Relaxed structures from a DFT study of Mg on Zn's site next to W on In's site in InGaZnO4 (P2/m); Ga and Zn ordered in rows, on the In site with 6 O at a mean 2.19 Å

They can include metastable forms, forms that only their symmetry keeps from distorting, and reference structures, such as a clean host or a free molecule. Many lattices were held, and may come from another functional. Learned potentials proposed many of the starting structures, and made any amorphous part.

A supercell with the defect (24 Ga, 23 In, 1 Mg, 96 O, 1 W and 23 Zn atoms, charge +2, net moment 1 μB), relaxed in HSE06:
168
Lattice="-6.6269 -7.6318 8.5523 -6.6422 7.5823 -8.6074 -3.3892 -9.5682 -8.6349" pbc="T T T"
Mg -10.014 -2.011 -17.183
O -9.96 -1.948 -15.008
Ga -8.337 -2.93 -14.734
O -13.348 -5.801 -12.837
O -6.691 -5.78 -12.774
O -8.359 -2.92 -12.805
O -10.002 -0.078 -12.808
O -10.002 -5.777 -12.682
O -11.642 -2.919 -12.697
O -8.308 2.812 -12.666
In -11.674 -4.834 -11.699
In -8.357 -4.824 -11.677
In -10.008 -1.973 -11.678
In -6.691 -1.961 -11.655
In -8.342 0.889 -11.67
O -11.706 -6.755 -10.694
O -6.725 -3.875 -10.658
O -8.37 -1.024 -10.673
O -8.36 -6.723 -10.551
O -10.014 -3.876 -10.567
Zn -11.683 -6.727 -8.702
Zn -5.034 -6.715 -8.665
Zn -6.696 -3.856 -8.672
Zn -8.34 -1.005 -8.699
Ga -13.376 -9.63 -8.607
Ga -6.72 -9.596 -8.613
Ga -8.374 -6.731 -8.606
Ga -10.025 -3.877 -8.638
Ga -5.031 -1.004 -8.574
Ga -6.682 1.845 -8.573
O -13.395 -7.753 -8.511
O -6.761 -7.71 -8.423
O -8.422 -4.844 -8.395
O -10.059 -1.997 -8.416
O -6.709 3.734 -8.422
O -9.982 -7.646 -8.311
O -11.624 -4.784 -8.294
O -4.982 -4.771 -8.298
O -6.643 -1.913 -8.268
O -8.289 0.924 -8.269
O -13.364 -9.619 -6.495
O -6.733 -9.614 -6.484
O -15.019 -6.787 -6.512
O -8.392 -6.75 -6.458
O -11.68 -1.014 -6.496
O -8.342 4.697 -6.455
O -9.965 -9.553 -6.383
O -4.951 -6.681 -6.364
O -10.045 -3.867 -6.402
O -3.391 -3.878 -6.443
O -5.052 -1.016 -6.417
O -6.709 1.838 -6.417
O -11.613 -6.676 -6.347
O -13.246 -3.818 -6.287
O -6.612 -3.82 -6.33
O -8.284 -0.971 -6.277
O -9.922 1.888 -6.297
O -4.912 4.747 -6.296
Ga -8.345 -10.523 -6.181
Ga -9.999 -7.665 -6.166
Ga -4.997 -4.794 -6.151
Zn -11.668 -10.541 -6.068
Zn -5.037 -10.524 -6.058
Zn -13.314 -7.685 -6.075
Zn -6.68 -7.669 -6.09
Ga -3.348 -7.648 -6.128
Ga -11.637 -4.797 -6.143
Zn -8.333 -4.809 -6.086
Zn -9.993 -1.938 -6.138
Ga -6.655 -1.938 -6.138
Zn -3.34 -1.939 -6.056
Ga -8.309 0.914 -6.129
Zn -4.988 0.923 -6.03
Zn -6.642 3.774 -6.026
O -8.352 -10.521 -4.238
O -10.01 -7.674 -4.221
O -11.636 -4.789 -4.165
O -5.014 -4.804 -4.206
O -13.117 -1.881 -4.156
O -6.685 -1.938 -4.183
O -8.334 0.893 -4.157
O -9.998 -13.368 -4.119
O -11.646 -10.529 -4.096
O -13.289 -7.672 -4.097
O -6.653 -7.648 -4.105
O -8.326 -4.777 -4.09
O -3.316 -1.925 -4.06
O -10.178 -1.803 -4.043
O -11.595 0.755 -4.042
O -4.955 0.941 -4.04
In -11.668 -12.437 -3.083
In -8.351 -12.412 -3.123
In -10 -9.578 -3.1
In -6.683 -9.563 -3.111
In -11.648 -6.743 -3.078
In -8.333 -6.72 -3.12
In -5.017 -6.704 -3.089
In -13.308 -3.899 -3.086
In -9.983 -3.897 -3.066
In -6.665 -3.85 -3.099
In -3.358 -3.846 -3.08
W -11.633 -1.001 -3.07
In -8.289 -0.975 -3.063
In -4.993 -0.98 -3.06
In -9.945 1.89 -3.081
In -1.698 -0.986 -3.044
In -6.627 1.886 -3.04
In -3.321 1.891 -3.018
O -11.678 -14.377 -2.109
O -6.708 -11.482 -2.109
O -8.353 -8.628 -2.107
O -10.002 -5.791 -2.078
O -3.373 -5.755 -2.078
O -5.029 -2.902 -2.078
O -11.667 -2.77 -2.114
O -6.668 -0.033 -2.056
O -8.36 -14.363 -2.034
O -9.991 -11.481 -1.98
O -11.65 -8.637 -1.965
O -5.023 -8.603 -1.963
O -13.296 -5.777 -1.97
O -6.681 -5.749 -1.981
O -8.382 -2.867 -2.016
O -1.654 -2.855 -1.959
O -10.133 -0.115 -1.999
O -3.303 -0.022 -1.933
Ga -8.364 -14.353 -0.055
Zn -6.682 -11.467 -0.133
Zn -8.329 -8.618 -0.136
Zn -9.965 -5.789 -0.087
Zn -3.345 -5.737 -0.099
Zn -11.621 -2.918 -0.06
Zn -4.998 -2.885 -0.087
Zn -6.642 -0.018 -0.061
Ga -10 -11.49 -0.035
Ga -5.033 -8.599 -0.032
Ga -6.682 -5.75 -0.048
Ga -8.347 -2.897 -0.022
Ga -1.684 -2.872 0.013
O -8.382 -12.473 0.147
O -8.377 -1.015 0.107
O -9.949 -15.286 0.188
O -10.034 -9.6 0.183
O -11.692 -6.752 0.186
O -5.072 -6.711 0.178
O -6.738 -3.871 0.153
O -9.928 -3.847 0.25
O -1.702 -0.99 0.155
O -6.632 -9.536 0.299
O -8.252 -6.697 0.321
O -3.28 -3.804 0.3
O -11.561 -0.997 0.325
O -4.935 -0.947 0.301
O -8.355 -2.897 2.117
O -6.679 -5.751 2.195
O -8.227 -8.578 2.337
O -9.869 -5.727 2.29
O -4.92 -2.839 2.251
Ga -6.616 -9.528 2.413
Zn -8.317 -12.427 2.501
Ga -8.258 -6.697 2.465
Zn -4.985 -6.677 2.506
Ga -9.927 -3.846 2.48
Zn -6.644 -3.808 2.524
Ga -3.307 -3.805 2.457
O -8.221 -6.729 4.464
In -6.628 -5.688 5.513
O -6.424 -7.788 6.538
